Calculated properties

compound  space group  functional  result
triclinic K3AlP2  P-1  r2SCAN+rVV10  mh* along [1−10] 1.5 m0
CsNaFe2Br8  P-1  r2SCAN+U+rVV10  hole eff. mass (11° from [1−10]) 2.1 m0; hole eff. mass (13° from [110]) 7.1 m0; valence-band hole effective mass at an angle of 5° to c 40 m0
monoclinic Li3AtBr2  Cc  r2SCAN+rVV10  valence-band hole effective mass at an angle of 4° to c 1.1 m0; effective mass of holes at 4° to the bc-plane normal 19 m0
trigonal CdScInCl6  P312  r2SCAN+rVV10  hole effective mass in the ab plane 1.6 m0; hole eff. mass (c direction) 0.69 m0